Computed values

Compound; Symmetry; Case; Method; Remark; Result
NbWMo2Se8; P-6m2; -; optB88-vdW; -; near-Fermi-level density of states (DOS, window half-width ≈ 0.4 eV) 0.239 states/eV per atom
trigonal TaSiC2; P3m1; vanadium atom occupying a Ta lattice site (site 2 of 2), 12.5% V; PBE; -; near-Fermi-level density of states (DOS, window half-width ≈ 0.4 eV) 0.264 states/eV per atom
tetragonal ScSn2; I4_1/amd; -; optB86b-vdW; -; near-Fermi-level density of states (DOS, window half-width ≈ 0.4 eV) 0.486 states/eV per atom
orthorhombic CaAu2Si2; Fmmm; -; r2SCAN; -; near-Fermi-level density of states (DOS, window half-width ≈ 0.4 eV) 0.275 states/eV per atom
tetragonal Si2GeC; P-4m2; neutral C-on-Si antisite defect, 32-atom cell; PBEsol; -; near-Fermi-level density of states (DOS, window half-width ≈ 0.4 eV) 0.219 states/eV per atom
orthorhombic titanium monosilicide; Cmmm; neutral Si-on-Ti antisite defect, 32-atom cell; WC; -; near-Fermi-level density of states (DOS, window half-width ≈ 0.4 eV) 0.613 states/eV per atom
monoclinic Ti3Nb2Ru5; P2/m; -; BLYP; -; near-Fermi-level density of states (DOS, window half-width ≈ 0.4 eV) 0.739 states/eV per atom
hexagonal LaPt5; P6/mmm; Ba atom occupying a La lattice site, 25% Ba; WC; -; near-Fermi-level density of states (DOS, window half-width ≈ 0.4 eV) 0.679 states/eV per atom
Ti2CN; P-3m1; -; r2SCAN; -; near-Fermi-level density of states (DOS, window half-width ≈ 0.4 eV) 0.367 states/eV per atom
trigonal PdCo2Si6; P-3m1; -; rev-vdW-DF2; -; near-Fermi-level density of states (DOS, window half-width ≈ 0.4 eV) 0.277 states/eV per atom
rhombohedral Hf4TiC5; R-3m; -; r2SCAN; -; near-Fermi-level density of states (DOS, window half-width ≈ 0.4 eV) 0.134 states/eV per atom
vanadium dioxide(R); -; Bi atom occupying a vanadium lattice site, 1 in 8; PBEsol; -; "near-Fermi-level density of states (DOS, window half-width ≈ 0.4 eV) 0.442 states/eV per atom; degree of spin polarisation around EF 69.98 %; net magnetic moment of the simulation cell (spin only) 5.999 Bohr magnetons; max. atomic spin moment ms 0.805 Bohr magnetons"
hcp strontium; -; -; r2SCAN; doubtful; near-Fermi-level density of states (DOS, window half-width ≈ 0.4 eV) 1.326 states/eV per atom
orthorhombic scandium monosulfide; Immm; -; PBEsol; -; "near-Fermi-level density of states (DOS, window half-width ≈ 0.4 eV) 0.508 states/eV per atom; free-carrier plasma energy averaged over all directions 6.773 eV; mean ρ0 × λ over crystal directions 8.538 10⁻¹⁶ Ω m²"
tetragonal AuCu2AsS4; P-42m; -; PBE; -; near-Fermi-level density of states (DOS, window half-width ≈ 0.4 eV) 0.498 states/eV per atom
hexagonal Ni2Al5; P6_3/mmc; Pt atom occupying a Ni lattice site (9-fold site), 1 in 8; optB88-vdW; -; near-Fermi-level density of states (DOS, window half-width ≈ 0.4 eV) 0.329 states/eV per atom
hexagonal YAuSn; P6_3mc; Cd atom occupying an Au lattice site, 25% Cd; PBEsol; -; near-Fermi-level density of states (DOS, window half-width ≈ 0.4 eV) 0.318 states/eV per atom
rhombohedral Y3Pd4; R-3; Au atom occupying a Pd lattice site (site 2 of 3), 1 in 16; r²SCAN+rVV10; -; near-Fermi-level density of states (DOS, window half-width ≈ 0.4 eV) 0.517 states/eV per atom
trigonal GaAlNAs; P3m1; Fe atom occupying a Ga lattice site (4-fold site), 1 in 8; PBEsol; -; "near-Fermi-level density of states (DOS, window half-width ≈ 0.4 eV) 0.213 states/eV per atom; degree of spin polarisation around EF -26.28 %; net magnetic moment of the simulation cell (spin only) 1.934 Bohr magnetons; max. atomic spin moment ms 1.630 Bohr magnetons"
tetragonal Zr3Ga2; P4/mbm; Ge atom occupying a Ga lattice site, 1 in 12; PBEsol; -; near-Fermi-level density of states (DOS, window half-width ≈ 0.4 eV) 0.999 states/eV per atom
stage-1 LiC6; -; B atom occupying a C lattice site, 2.78% B; PBE+D3(BJ); -; near-Fermi-level density of states (DOS, window half-width ≈ 0.4 eV) 0.154 states/eV per atom
CaScPt4; F-43m; neutral Ca-on-Sc antisite, 24-atom cell; PBEsol; -; near-Fermi-level density of states (DOS, window half-width ≈ 0.4 eV) 0.666 states/eV per atom
cubic ZrAgCu4; F-43m; W atom occupying a Zr lattice site, 1 in 4; PBE; doubtful: the average over energy may be far from the value at the Fermi level itself, and can even change the other way; near-Fermi-level density of states (DOS, window half-width ≈ 0.4 eV) 0.480 states/eV per atom
Heusler Ni2ZnGe; -; neutral Ge monovacancy, 32-atom cell; r2SCAN; -; near-Fermi-level density of states (DOS, window half-width ≈ 0.4 eV) 0.493 states/eV per atom
orthorhombic Y2CoGa8; Cmmm; Cd atom occupying a Ga lattice site (site 3 of 3), 1 in 24; LDA; -; near-Fermi-level density of states (DOS, window half-width ≈ 0.4 eV) 0.314 states/eV per atom
Pd2As; P31m; Si substituting for As (site 1 of 2), 1 in 9; PBEsol; -; near-Fermi-level density of states (DOS, window half-width ≈ 0.4 eV) 0.469 states/eV per atom
cubic Laves phase NbCr2; -; neutral Nb monovacancy, 24-atom cell; PBEsol; doubtful: the average over energy may be far from the value at the Fermi level itself, and can even change the other way; near-Fermi-level density of states (DOS, window half-width ≈ 0.4 eV) 0.909 states/eV per atom
monoclinic Si8C7Ge; Pm; B atom occupying a C lattice site (site 7 of 7), 7.14% B; LDA; -; near-Fermi-level density of states (DOS, window half-width ≈ 0.4 eV) 0.040 states/eV per atom
monoclinic NiAuSn6Bi2; C2; In atom occupying a Sn lattice site (site 1 of 3), 5.56% In; optB86b-vdW; -; near-Fermi-level density of states (DOS, window half-width ≈ 0.4 eV) 0.443 states/eV per atom
trigonal TiHfNbC3; P3m1; Zr atom occupying a Hf lattice site, 25% Zr; PBEsol; -; near-Fermi-level density of states (DOS, window half-width ≈ 0.4 eV) 0.267 states/eV per atom
trigonal SnSi2Ge3; P3m1; -; AM05; -; near-Fermi-level density of states (DOS, window half-width ≈ 0.4 eV) 0.094 states/eV per atom
L12 tantalum trialuminide; -; Au atom occupying an Al lattice site, 1 in 24; AM05; -; near-Fermi-level density of states (DOS, window half-width ≈ 0.4 eV) 0.562 states/eV per atom